Compound	System	Functional	Remark	Result
the reaction Al(CH3)Cl2* → Al(CH3)Cl* + Cl* on Al/Cu-terminated θ-CuAl2(101)	-	harmonic transition-state theory on RPBE//rev-vdW-DF2	-	log10(k1/s⁻¹), forward step, T = 200 °C 13.0; log10(k1/s⁻¹), forward step, T = 300 °C 13.1; log10(k1/s⁻¹), forward step, T = 400 °C 13.1; log10 of the reverse rate coefficient in s⁻¹ per surface site at 300 °C, for unit coverages of the reacting species 12.4; log10 of the probability of reaction per surface impingement from the gas at 300 °C -0.1
the reaction Ni(CH2CHCH2)(Cp)* → Ni(cyclo[CCHCHCHCH])(CH2CHCH2)* + H* on Al/Ni-terminated NiAl(110) precovered with 22.4 Ni per nm²	0.94 nm² cell	harmonic transition-state theory on RPBE//rev-vdW-DF2	the surface itself rearranges; may include the slab's own magnetism; the program warned about an electronic state; an adsorbate's ring lies on the surface, and has nearly left its metal; an adsorbed state may be short-lived; the barrier may be too high, as the path starts above the reactants' lowest state; only an estimate, as no saddle converged; may be too fast, as any rise to the separated fragments isn't counted	log10(k1/s⁻¹), forward step, T = 200 °C -0.2; log10(k1/s⁻¹), forward step, T = 300 °C 2.2; log10(k1/s⁻¹), forward step, T = 400 °C 3.8